Calculated properties

Compound & Space group & Case & lab value & Method & Remark & Ionization potential (IP) [eV] \\
\hline
KMnVF$_6$ (11-20) surface & P312 & 10.9 Å film & - & HISS & - & 7.55 \\
MoTe$_2$ & P-6m2 & freestanding sheet, 2 layers & MoTe2 (P63/mmc): ionisation energy = 4.9 eV ((0001) face, photoemission) & r²SCAN+rVV10 & - & 5.06 \\
B$_5$P$_2$AsSb$_2$ (11-20) surface & R3m & 3.4 Å film & - & MS0 & - & 5.67 \\
KGeO$_6$I (11-20) surface & P312 & 7.6 Å film & - & GGA-PBEsol & - & 6.68 \\
BaMgY$_2$O$_5$ (100) surface & Immm & 5.6 Å film & - & HSE12 & - & 4.85 \\
YbBr$_2$ (010) surface & Pbca & 13.5 Å film & - & GGA-PBEsol & - & 4.37 \\
Fe$_2$HfF$_8$ (110) surface & I-42m & 3.5 Å film & - & HISS & doubtful: the run may have ended in a false, metastable or unconverged electronic or spin state & 8.67 \\
AgBi2Se3Cl & P21/m & (010) surface, 6.1 Å film & - & HISS & - & 6.08 \\
Ca3Ga2O6 & I4/mmm & (101) surface, 7.4 Å film & - & HSE12 & - & 6.64 \\
Fr2Tl3I5 & C2/m & (010) surface, 10.1 Å film & - & r²SCAN & - & 4.98 \\
InSnI$_3$ (0001) surface & R-3 & 7.8 Å film & - & r²SCAN & - & 4.97 \\
Cd2ZnWO6 & P21/c & (010) surface, 8.2 Å film & - & HSE & - & 7.00 \\
ZrS2Br2 & C2/m & sheet, 3 layers & - & HISS & - & 7.11 \\
MnTa$_2$F$_{12}$ & - & freestanding sheet & - & r²SCAN+rVV10 & - & 7.42 \\
Hf$_2$SnSe$_6$ & - & Pb$_{Sn}$ in a sheet, 1 in 4 & - & r²SCAN-L & - & 6.00 \\
SrS$_2$O$_6$ & - & Cl$_{S}$ in a sheet, 7.14% Cl & - & WC & - & 5.69 \\
Ho$_2$O$_3$ (0001) surface & P-3m1 & 11.5 Å film & - & GGA-PBEsol & not the ground state; doubtful: the run may have ended in a false, metastable or unconverged electronic or spin state & 4.94 \\
SrAg$_2$SeTe (11-20) surface & P3m1 & 9.0 Å film & - & MS0 & - & 4.41 \\
Ca$_2$NF (001) surface & Fd-3m & 12.3 Å film & - & GGA-PBEsol & - & 2.97 \\
KNaZnO$_2$ (001) surface & C2/c & 6.7 Å film & - & HSE12 & - & 4.88 \\
Na2ThF6 (11-20) & P-31m, #162 & 5.6 Å thick layer & - & HSE12+SOC & - & 9.61 \\
ZnTe (10-10) surface & P6$_3$mc & 11.1 Å film & ZnTe (F-43m): ionisation energy = 5.79 eV & HSE06@PBE & - & 5.62 \\
MgCd2Cl6 & - & neutral Cl vacancy (next to 3 Cd) in a sheet, 27-atom cell & - & DFT-LDA & doubtful & 5.54 \\
InGa$_4$AsSb$_4$ (010) surface & Cm & 4.3 Å film & - & HSE & - & 5.25 \\